Calculated properties

2H-molybdenum(IV) selenide, neutral Vac_Se defect, 24 atoms per supercell
functional: GFN1-xTB (tight binding)
remark: doubtful: it relaxed to a cell whose proportions differ from the given one's by over 8%
calculated gap between filled and empty levels: 0.188 eV

SnCSi (P3m1), neutral Vac_C defect (next to 1 Si), 24 atoms per supercell
functional: r2SCAN
calculated gap between filled and empty levels: 0.000 eV

LiAlC2O6 (R-3), P_O defect, 1-in-24 replacement
functional: HSE06@PBE
calculated gap between filled and empty levels: 2.481 eV
net spin moment of the cell: 1 μB
largest spin moment on one atom: 0.318 μB

Ga2Al3As4Sb (R3m), Si_Al defect (site 1 of 3), 1-in-12 replacement
functional: PBEsol
calculated gap between filled and empty levels: 0.000 eV

Cd2HgTe3 (Pm), In_Cd defect (site 4 of 4), 1-in-8 replacement
functional: WC
calculated gap between filled and empty levels: 0.000 eV

In5As4Sb (I-4m2), Sn_In defect (site 1 of 3), 20% Sn-doped
functional: PBE
calculated gap between filled and empty levels: 0.000 eV

Ga2PAs (R3m), neutral As_i defect, 32 atoms per supercell
functional: WC
calculated gap between filled and empty levels: 0.000 eV

In2AlSbAs2 (I-4m2), (001) biaxial strain ε∥ = -3%, ordered-cell indexing
functional: PBE+D3(BJ)
calculated gap between filled and empty levels: 0.000 eV

Bi5SbSe3Te3 (P3m1)
functional: rVV10
calculated gap between filled and empty levels: 0.000 eV

YScAuGa (P-43m)
functional: r2SCAN
calculated gap between filled and empty levels: 0.000 eV

alpha-tungstic oxide (P4/ncc), N_O defect (next to 1 W), 8.33% N-doped
functional: PBE0
calculated gap between filled and empty levels: 0.000 eV
net spin moment of the cell: 1 μB
largest spin moment on one atom: 0.560 μB

Cd2SeS (P-4m2), neutral S-on-Se antisite (site 1 of 2), 24-atom cell
functional: PBEsol
calculated gap between filled and empty levels: 0.678 eV

SnGe2SeTe2 (P3m1), neutral Se_Ge defect (next to 6 Te), 24 atoms per supercell
functional: LDA
calculated gap between filled and empty levels: 0.000 eV

ZnCdSe2 (P3m1), As substituting for Se (next to 4 Zn), 25% As
functional: LDA
calculated gap between filled and empty levels: 0.000 eV

Cd2AsBr (P3m1), Sb_Cd defect (4-fold site), 1-in-18 replacement
functional: PBEsol
remark: doubtful: the moment doesn't fit the electron count, so bands are partly filled on this k-mesh
calculated gap between filled and empty levels: 0.000 eV
calculated widest gap near the Fermi level: 0.361 eV

Hg2SSe (P3m1), Bi substituting for S (site 1 of 2), 1 in 8
functional: PBEsol
remark: doubtful: the moment doesn't fit the electron count, so bands are partly filled on this k-mesh
calculated gap between filled and empty levels: 0.000 eV

SnSi3 (P-4m2), neutral Vac_Si defect (next to 4 Si), 32 atoms per supercell
functional: r2SCAN
calculated gap between filled and empty levels: 0.000 eV

Si4C2SnGe (Pm), Bi_Ge defect, 1-in-4 replacement
functional: HSEsol
remark: doubtful: the k-mesh, or the interpolation on it, may be too coarse
calculated gap between filled and empty levels: 0.000 eV
net spin moment of the cell: 0.253 μB
largest spin moment on one atom: 0.056 μB

Sr3Al3Si2TaO14 (P321), neutral Vac_O defect (next to 1 Al and 1 Ta), 46 atoms per supercell
functional: HSE06@PBE
calculated gap between filled and empty levels: 3.276 eV

InGaPAs (P3m1), neutral Ga_In defect, 36 atoms per supercell
functional: LDA
calculated gap between filled and empty levels: 0.000 eV

PbSn2SSe2 (P-3m1), neutral Sn vacancy, 24-atom cell
functional: RPBE
calculated gap between filled and empty levels: 0.000 eV

WMoSTe3 (P3m1), neutral Vac_Te defect (site 1 of 3), biaxially strained by +2.4% in the (0001) plane (ordered-cell indices), supercell of 24 atoms
functional: HSE06
calculated gap between filled and empty levels: 0.084 eV

PbSi4C5 (R3m), B substituting for C (site 3 of 5), 1 in 15
functional: HSE06
remark: doubtful: the moment doesn't fit the electron count, so bands are partly filled on this k-mesh
calculated gap between filled and empty levels: 0.000 eV
net spin moment of the cell: 0.556 μB
largest spin moment on one atom: 0.104 μB

Ba2SrPbO (P4/mmm), Zr_Sr defect, doped with 25% zirconium and biaxially strained by +3.6% in the (001) plane
functional: PBE
remark: doubtful: the moment doesn't fit the electron count, so bands are partly filled on this k-mesh
calculated gap between filled and empty levels: 0.000 eV

MoSTe (P-3m1), Sb_Te defect, 1-in-8 replacement
functional: PBE+D3(BJ)
calculated gap between filled and empty levels: 0.000 eV

Al2AsSb (R3m), neutral Vac_As defect, 28 atoms per supercell
functional: PBE
remark: doubtful: the moment doesn't fit the electron count, so bands are partly filled on this k-mesh
calculated gap between filled and empty levels: 0.000 eV

willemite-II trisilicon tetranitride (I-43d), Ga_Si defect, 1-in-12 replacement
functional: PBE0
calculated gap between filled and empty levels: 0.000 eV

Cs2HfI6 (Fm-3m), neutral Hf vacancy, 36-atom cell
functional: B3LYP
calculated gap between filled and empty levels: 1.755 eV

thenardite (Na2SO4) (Fddd), neutral S vacancy, 28-atom cell
functional: HSE06@PBE
calculated gap between filled and empty levels: 3.112 eV
net spin moment of the cell: 6 μB
largest spin moment on one atom: 0.911 μB

BiSb3SeTe5 (Cm)
functional: HSE06@PBE
calculated gap between filled and empty levels: 0.038 eV

Ga8P3As2Sb3 (Pm), Se_Sb defect (site 3 of 3), 1-in-6 replacement
functional: LDA
calculated gap between filled and empty levels: 0.000 eV

KHgSb (P63/mmc), neutral Hg_Sb defect, 24 atoms per supercell
functional: PBE0
remark: doubtful: the step to a band edge, which was taken from another method's bands, may not hold here
calculated gap between filled and empty levels: 0.000 eV